Calculated properties

Within HSE06 hybrid DFT, YLu2AlLa12O4 in Pmm2, No. 25 (remark: doubtful: it includes the strain energy of another functional's geometry) is found to have an energy of mixing ΔE_mix (reference states: YLuLa6O2 and LuAlLa6O2, both in space group Pmma) of 10.77 meV per atom.